r²SCAN+rVV10 gives TlBi2 (P6/mmm) a bulk elastic modulus of 48 GPa.

r²SCAN gives the (01-11) surface of YCuZnAs2 (P3m1) a γ_surf of 0.57 J m⁻².

r²SCAN gives hexagonal rhodium monoboride(101̄2) (P6₃/mmc, hexagonal) a γ_surf of 1.97 J m⁻².

isotropic Eliashberg theory in r²SCAN predicts that cubic BN₃Zr₄ (Pm3̄m, cubic) has a superconducting T_c within the isotropic approximation to Eliashberg theory of 5.3 K.

r²SCAN+rVV10 gives hexagonal AgKTe(112̄4) (P6₃/mmc, hexagonal) a γ_surf of 0.43 J m⁻².

r²SCAN predicts that trigonal AsFe₆Ga₂GeTe₆ (P3m1, trigonal) has a shear modulus of 13 GPa and a Young's modulus of 34 GPa.

r²SCAN predicts that rhombohedral Ga₃KP₄Zn (R3m, rhombohedral) has a decomposition energy ΔE_d (compound minus competing phases) of 77 meV/atom and an atomisation energy per atom of 3.18 eV/atom.

r²SCAN+U predicts that tetragonal vanadium oxysulfate (P4, tetragonal) has a shear modulus of 51 GPa and a Young's modulus of 118 GPa.

r²SCAN with the gap of HSE06, with independent particles predicts that trigonal CaLiMgSbTe (P3m1, trigonal) has a n_max at 532 nm of 3.22.

derived from AMSET without the carriers' screening of phonons (r²SCAN's bands fitted to HSE06's, with spin-orbit coupling), and from the phonons' Boltzmann equation (r²SCAN) gives Hg2As3P (P21) a peak p-type ZT at 600 K with the lattice thermal conductivity scaled from 300 K of 1.78.

r²SCAN gives triclinic La₉O₂₄Sc₇ (P1̄, triclinic) a shear modulus of 73 GPa and a Young's modulus of 189 GPa.

HSE06, on the structure from r²SCAN+rVV10 predicts that rhombohedral stannous oxide (R3, rhombohedral) has a high-frequency dielectric constant (HSE06) of 6.74.